{"formula": "Ba8P5Se", "sg": "I-4", "xc": "r2SCAN+rVV10", "shortest Ba–P bond length [Å]": 3.21, "shortest Ba–Se bond length [Å]": 3.28}
{"formula": "CaLaRh4Sn2", "sg": "P-6m2, hexagonal", "xc": "r2SCAN", "unscreened plasma energy of the conduction electrons [eV]": 3.89, "minimum unscreened plasma energy over polarizations [eV]": 2.67, "lowest bulk plasmon energy [eV]": 12.26, "negative of the ratio of the real to the imaginary part of the permittivity at 633 nm": 0.26, "total solar absorptance of an opaque surface [%]": 41, "daylight transmittance of a 10 nm film [%]": 29}
{"formula": "CH5FO4PSc", "sg": "P2_12_12_1, orthorhombic", "xc": "r2SCAN+rVV10", "energy above the ground-state hull [meV per atom]": 32, "crystal binding energy relative to isolated atoms [eV/atom]": 4.87, "mass density [g/cm^3]": 2.29}
{"formula": "B2Fe5Mn2Si", "sg": "P4/mbm, tetragonal", "xc": "r2SCAN", "free-carrier plasma frequency [eV]": 2.26, "square root of the mean-square Fermi velocity [×10⁵ m/s]": 2.52, "ρλ [×10⁻¹⁶ Ω m²]": 26.5, "ω_p,min [eV]": 1.75, "maximum Drude plasma frequency [eV]": 3.03, "figure of merit ρλ along the optimal transport axis [×10⁻¹⁶ Ω m²]": 16.3}
{"formula": "Br3ClCs2Pb", "sg": "Immm, orthorhombic", "xc": "r2SCAN+rVV10", "average atomic basin volume of cesium from Bader analysis [Å³]": 41.9, "average atomic basin volume of lead from Bader analysis [Å³]": 23.2, "average atomic basin volume of bromine from Bader analysis [Å³]": 45.2, "average atomic basin volume of chlorine from Bader analysis [Å³]": 34.2}
{"formula": "CrFeCoAl", "sg": "F-43m", "xc": "r2SCAN", "Cr 3d orbital occupancy per atom": 5.1, "band center ε_3d − E_F of occupied Cr states [eV]": -2.26, "Fe 3d orbital occupancy per atom": 6.9, "band center ε_3d − E_F of occupied Fe states [eV]": -2.46, "Co 3d orbital occupancy per atom": 7.9, "band center ε_3d − E_F of occupied Co states [eV]": -2.26}
{"formula": "BaIrAuSb2", "sg": "P4/nmm", "xc": "r2SCAN+rVV10", "Ba 5d projected DOS at the Fermi level (states/eV per Ba atom)": 0.28, "Ir 5d projected DOS at the Fermi level (states/eV per Ir atom)": 0.42, "Au 5d projected DOS at the Fermi level (states/eV per Au atom)": 0.091, "Sb 5s projected DOS at the Fermi level (states/eV per Sb atom)": 0.035, "Sb 5p projected DOS at the Fermi level (states/eV per Sb atom)": 0.38}
{"formula": "In5NaS8", "sg": "F-43m, cubic", "xc": "r2SCAN", "m*_DOS (electrons) [m0]": 0.13, "effective density of states for electrons at T = 300 K [per cm³]": 1.2e+18, "energy difference between the first and second conduction bands [eV]": 1.26, "hole effective mass m_h* [m0]": 2.5, "hole density-of-states effective mass [m0]": 12, "300 K effective density of valence-band states N_V [per cm³]": 1e+21}
{"formula": "As2SiZr", "sg": "Pm, monoclinic", "xc": "r2SCAN", "reflectivity at 450 nm [%]": 51, "reflectivity at 550 nm [%]": 54, "reflectivity at 633 nm [%]": 49, "reflectivity at 650 nm [%]": 49}
{"formula": "Hf2Pd4Sb4Ti", "sg": "I-42m, tetragonal", "xc": "r2SCAN", "electric field gradient (EFG) V_zz at hafnium nuclei [×10²¹ V/m²]": -3.14, "EFG asymmetry parameter η at the Hf site": 0.00, "size of the Hf NMR quadrupolar coupling C_Q [MHz]": 256, "highest nuclear quadrupole resonance frequency of hafnium [MHz]": 54.8, "electric field gradient (EFG) V_zz at titanium nuclei [×10²¹ V/m²]": -0.86, "EFG asymmetry parameter η at the Ti site": 0.00}
{"formula": "CoHf2Mo", "sg": "Fm-3m, cubic", "xc": "r2SCAN", "Co-site μ_spin magnitude (incl. SOC) [Bohr magnetons]": 1.08}
{"formula": "Ba4HfMn3O12", "sg": "R-3m, rhombohedral", "xc": "r2SCAN+U shifted to the HSE06 gap", "refractive index n (λ → ∞)": 2.19, "optical permittivity ε_opt": 4.81, "RI at 589 nm": 2.27, "zero-frequency electronic birefringence Δn(0)": 0.096, "589 nm birefringence": 0.115, "Abbe number": 20}
{"formula": "CsHPS3", "sg": "Cm, monoclinic", "xc": "r2SCAN+rVV10", "band center ε_3p − E_VBM of occupied S states [eV]": -2.41}
{"formula": "TaZn2Al", "sg": "P4/mmm", "xc": "r2SCAN", "elastic constant C11 [GPa]": 265, "elastic constant C12 [GPa]": 85.5, "elastic constant C13 [GPa]": 88.3, "elastic constant C33 [GPa]": 252, "elastic constant C44 [GPa]": 105, "elastic constant C66 [GPa]": 93.2}
{"formula": "Ba3Ac2PuN6", "sg": "C2/m", "xc": "r2SCAN", "Pu-site μ_spin magnitude (incl. SOC) [Bohr magnetons]": 2.11, "net spin moment with SOC [μB per formula unit]": 1.89}
{"formula": "Sr2Ca2Sb2S", "sg": "I4/mmm", "xc": "r2SCAN+rVV10 shifted to the HSE06 gap", "refractive index n (λ → ∞)": 2.82, "optical permittivity ε_opt": 7.96, "RI at 589 nm": 3.48, "zero-frequency electronic birefringence Δn(0)": 0.118, "589 nm birefringence": 0.235, "direct absorption onset at α = 1 μm⁻¹ [eV]": 1.69}
{"formula": "CaGa2Mg2", "sg": "C2/m, monoclinic", "xc": "r2SCAN", "N(E_F) [per eV per atom]": 0.39}
{"formula": "Cu3MnO16P4", "sg": "Pm, monoclinic", "xc": "r2SCAN+U", "average atomic basin volume of copper from Bader analysis [Å³]": 10.1, "average atomic basin volume of manganese from Bader analysis [Å³]": 8.5, "average atomic basin volume of phosphorus from Bader analysis [Å³]": 2.8, "average atomic basin volume of oxygen from Bader analysis [Å³]": 14.9}
{"formula": "At2Cs5H3", "sg": "C2/m, monoclinic", "xc": "r2SCAN+rVV10", "hole effective mass along the b axis [m0]": 3.0, "effective mass of holes at 10° to the bc-plane normal [m0]": 5.8, "valence-band hole effective mass at an angle of 10° to c [m0]": 43}
{"formula": "K3P11", "sg": "Pbcn, orthorhombic", "xc": "r2SCAN+rVV10", "B/G ratio": 2.79, "longitudinal sound velocity [km s⁻¹]": 3.38, "v_t [km s⁻¹]": 1.67, "mean sound speed [km s⁻¹]": 1.87, "θ_Debye [K]": 187, "κ_min [W/m·K]": 0.42}
{"formula": "HfIr2SrTa", "sg": "I-4m2, tetragonal", "xc": "r2SCAN", "free-carrier plasma frequency [eV]": 3.12, "square root of the mean-square Fermi velocity [×10⁵ m/s]": 3.73, "ρλ [×10⁻¹⁶ Ω m²]": 19.9, "ω_p,min [eV]": 3.03, "maximum Drude plasma frequency [eV]": 3.29, "figure of merit ρλ along the optimal transport axis [×10⁻¹⁶ Ω m²]": 16.1}
{"formula": "AlOTi3", "sg": "Cmcm, orthorhombic", "xc": "r2SCAN", "average QTAIM charge of Ti [e]": 0.97, "average QTAIM charge of Al [e]": -1.40, "average QTAIM charge of O [e]": -1.50}
{"formula": "LiAg2CuCl6", "sg": "P1", "xc": "r2SCAN", "E_f [eV/atom]": -0.90}
{"formula": "BrCdClO2Sn2", "sg": "Cm, monoclinic", "xc": "r2SCAN+rVV10", "hole density-of-states effective mass [m0]": 2.9, "300 K effective density of valence-band states N_V [per cm³]": 1.2e+20, "energy separation between the two highest valence bands [eV]": 0.69}